We ran ωB97M-V//ωB97X-D3(BJ) on the gas-phase dissociation GaCl(NMe2) → Ga(NMe2) + Cl (remark: not checked against measurements) and found that its bond cleavage energy at 0 K is 2.42 eV.

When Co(PF3)4 adsorbed on the Si-terminated CoSi2(111) surface is calculated with rev-vdW-DF2 (remark: the surface itself rearranges), the q_Bader(ads) is -0.33 e, the work function change upon adsorption at one adsorbate per 1.49 nm² is 0.13 eV and the highest unscaled harmonic adsorbate frequency ω_max is 869 cm⁻¹.

When the reaction BuNH2 → C4H10N* + H* (by C-H scission, on the surface's metal atoms; BuNH2 = butylamine) on bare TiN(100) (1.16 nm² cell) is calculated with rev-vdW-DF2//r2SCAN+rVV10 (remark: not checked against measurements), the reaction energy to the adsorbed products, relative to the separated reactants is -0.33 eV.

We ran rev-vdW-DF2//r2SCAN+rVV10 on the reaction Mg-O-H* + HfCl4 → Mg-O-HfCl3* + HCl (next cycle's ligand exchange; following O-H* + MgCp2 → O-Mg(C5H5)* + CpH and then O-Mg(C5H5)* + H2O → O-Mg(OH)* + CpH; the grafted Mg is bonded to two O and one OH of the surface) on SiO2(101) surface (α-cristobalite) bearing 4.9 OH/nm² as single silanols (in-plane supercell area 1.63 nm²) (remark: not checked against measurements; the reference surface relaxed to a lower form) and found that its reaction energy for the lowest-energy site found, between separated reactants and separated products is -0.15 eV.

We ran rev-vdW-DF2 on Pt in place of one Cu atom in the top plane of the Cu(100) surface and found that its z(Pt) − z(top atoms of clean surface) is 0.10 angstrom, its distance of Pt from the ideal lattice position is 0.10 angstrom, its nearest Pt–Cu separation is 2.58 angstrom, its Bader effective charge of Pt is -0.59 e and its largest shift in a host atom's position is 0.07 angstrom.

When gaseous Ti(NEt2) (name: (diethylamido)titanium) is calculated with ωB97M-V//ωB97X-D3(BJ) (remark: not checked against measurements; a ground state's spin is unsure), the IE_ad (rearranged cation structure) is 5.46 eV, the vertical first electron affinity is 0.56 eV and the adiabatic electron affinity Eea is 0.74 eV.

We ran HSE06 (relaxed in HSE06) on interstitial H in amorphous In-Zn oxide (In:Zn = 1:1) (162-atom sample no. 5, Fermi level at the conduction band minimum, against ½H2) (remark: a learned potential made the glass; the activation energy is too high, to judge by measurements) and found that its ΔEf(min) + ΔEm(long-range) for charge state +1 is -0.09 eV.

We ran r2SCAN+rVV10 on the reaction Si-N + H2 → Si-H + H-N of one molecule with one Si-N bond in amorphous silicon nitride with 20 at.% incorporated H (SiN:H, simulated as Si44N62H26) (one bond selected for low product energy, r = 1.78 Å, CN(attacked Si) = 4 N, CN(leaving N) = 3 Si, angles to the bond at the leaving atom 124° and 124°) (remark: the glass is a bond-switching model; other bonds change too) and found that its zero-point correction to ETS, with the free gas and the empty glass as reference is 0.14 eV.

We ran r2SCAN on tetragonal ZrO2 (P42/nmc) whose O sites are 1.56% vacant, uncompensated (sharing the in-plane lattice of the polar phase's (001) film at -2% biaxial strain, in the orientation where its own energy is lowest, Zr32O63 computational cell) (remark: the same calculation in r2SCAN+rVV10 missed its lab check) and found that its mean strain-clamped static permittivity, electronic plus ionic is 43.0, its ε⊥ at constant strain (4-fold axis in-plane) is 60.1, its smallest principal component of the clamped static dielectric tensor is 18.3, its second-largest principal static permittivity at constant strain is 50.6 and its highest principal component of the static clamped-strain permittivity is 60.1.

When an Al atom (in C2H6Al; bonded to 2 C, and to 2 N of the surface) of the adsorbed product of the step N-H* + AlMe3 → N-AlMe2* + CH4 on AlN(10-10), with one NH2 on each top Al and one H on each top N (coverage 1.08 per nm²) is calculated with r2SCAN ΔSCF on r2SCAN+rVV10 geometries (remark: not checked against measurements; the product may have lower forms), the binding-energy shift ΔEB of the Al 2p3/2 level relative to Al with 3 C neighbors in gaseous Me3Al is -2.14 eV, the initial-state part of the Al 2p3/2 shift (relative to Al bonded to 3 C in gaseous AlMe3) is -0.61 eV and the final-state (screening) part of the Al 2p3/2 shift (relative to Al bonded to 3 C in gaseous AlMe3) is -1.53 eV.

We ran HSE06-D3(BJ) on r2SCAN+rVV10 geometries on a bilayer of WSSe (Se-W-S from the bottom) on WSe2 midway between AbA BaB and AbA CbC stacking (bottom-up stacking notation, uppercase anions, strained into a commensurate 1×1 cell) (remark: not checked against measurements; sensitive to the layer spacing, which this method didn't relax) and found that its total energy minus that of the AbA BaB stacking sequence is 43.64 meV per unit cell.

We ran r2SCAN on the Si vacancy at the perfect 60° dislocation in Si (space group Fd-3m) (Burgers vector 1/2⟨110⟩, line along ⟨110⟩, glide plane (111), core structure: glide set, with a 5/7 ring and its core atoms paired along the line, one defect per 15.4 Å of line) (remark: this method missed its lab check) and found that its segregation energy to the dislocation with EF at VBM + 0.21 eV, sign chosen so that positive means attraction is 3.44 eV and its segregation energy to the dislocation with EF at VBM + 0.34 eV, sign chosen so that positive means attraction is 3.44 eV.